{"compound": "cubic NiSi₂", "space_group": "Fm3̄m", "system": "iridium impurity atoms dissolved, chemical-potential range limited by precipitation of the pure elements or by vacancies forming spontaneously, without other compounds as competing phases", "method": "optB86b-vdW on r²SCAN geometries", "remark": "the same calculation in r2SCAN missed its lab check; may not be converged with the cell's size; this route is in doubt", "activation energy for Si-vacancy-mediated diffusion at equilibrium under Ni-rich conditions, referenced to the most stable site [eV]": 1.47, "equilibrium activation energy Q for diffusion via Si vacancies in the Si-rich limit, measured from its lowest-energy site [eV]": 3.00}
{"compound": "cubic RuSi", "space_group": "Pm3̄m", "system": "molybdenum impurity atoms dissolved, chemical-potential range limited by precipitation of the pure elements or by vacancies forming spontaneously, without other compounds as competing phases", "method": "r2SCAN meta-GGA", "remark": "this method missed its lab check; this route is in doubt", "activation energy for Si-vacancy-mediated diffusion at equilibrium under Ru-rich conditions, referenced to the most stable site [eV]": 5.62, "equilibrium activation energy Q for diffusion via Si vacancies in the Si-rich limit, measured from its lowest-energy site [eV]": 6.44}
{"compound": "orthorhombic TiSi₂", "space_group": "Cmcm", "system": "beryllium impurity atoms dissolved, chemical-potential range limited by precipitation of the pure elements or by vacancies forming spontaneously, without other compounds as competing phases", "method": "r2SCAN meta-GGA", "remark": "this method missed its lab check", "activation energy for Si-vacancy-mediated diffusion at equilibrium under Ti-rich conditions, referenced to the most stable site [eV]": 1.43, "equilibrium activation energy Q for diffusion via Si vacancies in the Si-rich limit, measured from its lowest-energy site [eV]": 2.13}
{"compound": "hexagonal NbSi₂", "space_group": "P6₂22", "system": "beryllium impurity atoms dissolved, chemical-potential range limited by precipitation of the pure elements or by vacancies forming spontaneously, without other compounds as competing phases", "method": "RPBE on r²SCAN geometries", "remark": "the same calculation in r2SCAN missed its lab check", "activation energy for Si-vacancy-mediated diffusion at equilibrium under Nb-rich conditions, referenced to the most stable site [eV]": 2.41, "equilibrium activation energy Q for diffusion via Si vacancies in the Si-rich limit, measured from its lowest-energy site [eV]": 3.20}
{"compound": "orthorhombic IrSi", "space_group": "Pnma", "system": "copper impurity atoms dissolved, chemical-potential range limited by precipitation of the pure elements or by vacancies forming spontaneously, without other compounds as competing phases", "method": "PBEsol on r²SCAN geometries", "remark": "the same calculation in r2SCAN missed its lab check", "activation energy for Si-vacancy-mediated diffusion at equilibrium under Ir-rich conditions, referenced to the most stable site [eV]": 3.13, "equilibrium activation energy Q for diffusion via Si vacancies in the Si-rich limit, measured from its lowest-energy site [eV]": 7.50}
{"compound": "hexagonal TaSi₂", "space_group": "P6₂22", "system": "indium impurity atoms dissolved, chemical-potential range limited by precipitation of the pure elements or by vacancies forming spontaneously, without other compounds as competing phases", "method": "RPBE on r²SCAN geometries", "remark": "the same calculation in r2SCAN missed its lab check", "activation energy for Si-vacancy-mediated diffusion at equilibrium under Ta-rich conditions, referenced to the most stable site [eV]": 1.82, "equilibrium activation energy Q for diffusion via Si vacancies in the Si-rich limit, measured from its lowest-energy site [eV]": 2.48}
{"compound": "MoSi2", "space_group": "I4/mmm", "system": "dissolved In, rich limits set by the pure elements or spontaneous vacancies, ignoring other compounds", "method": "PBEsol on r²SCAN geometries", "remark": "the same calculation in r2SCAN missed its lab check; may not be converged with the cell's size; this route is in doubt", "activation energy for Si-vacancy-mediated diffusion at equilibrium under Mo-rich conditions, referenced to the most stable site [eV]": 2.30, "equilibrium activation energy Q for diffusion via Si vacancies in the Si-rich limit, measured from its lowest-energy site [eV]": 3.20}
{"compound": "tetragonal WSi₂", "space_group": "I4/mmm", "system": "bismuth impurity atoms dissolved, chemical-potential range limited by precipitation of the pure elements or by vacancies forming spontaneously, without other compounds as competing phases", "method": "r2SCAN meta-GGA", "remark": "this method missed its lab check; may not be converged with the cell's size; this route is in doubt", "activation energy for Si-vacancy-mediated diffusion at equilibrium under W-rich conditions, referenced to the most stable site [eV]": 1.40, "equilibrium activation energy Q for diffusion via Si vacancies in the Si-rich limit, measured from its lowest-energy site [eV]": 1.87}